Ga DB (As_2O back-bonded) near Al2O3/In0.5Ga0.5As(001) with cation termination, depth 0.3 Å in In0.5Ga0.5As from interface 2, between its lower cation-terminated (001) face and Al2O3; hybrid DFT (HSE06) (remark: one site in one model; its depth differs with its charge; this method failed its lab check on Si and SiC); spacing of the (q/q−1) and (q+1/q) charge transition levels, U_eff = ε(q/q−1) − ε(q+1/q), at q = 0 -0.26 eV
OH-terminated α-cristobalite SiO2(101) bearing 4.9 single Si–OH groups per square nanometer, Mo atom (in Cl3H3MoN2; bonded to N and 3 Cl, and to O of the surface) of the adsorbed product of the step O-MoCl4* + N2H4 → O-MoCl3(NHNH2)* + HCl (earlier: MoCl5 binds at O-H and loses Cl as HCl), adsorbed at an areal density of 0.61/nm²; r²SCAN ΔSCF on r²SCAN+rVV10 geometries (remark: not checked against measurements; the product may have lower forms; about the mean of a spin-split line; functionals disagree widely; less sure for a transition metal in a compound); core-level Mo 3d5/2 binding-energy shift (relative to Mo bonded to 6 C in gaseous hexacarbonylmolybdenum) 2.18 eV; initial-state part of the Mo 3d5/2 shift (relative to Mo bonded to 6 C in gaseous hexacarbonylmolybdenum) 2.71 eV; final-state (screening) part of the Mo 3d5/2 shift (relative to Mo bonded to 6 C in gaseous hexacarbonylmolybdenum) -0.53 eV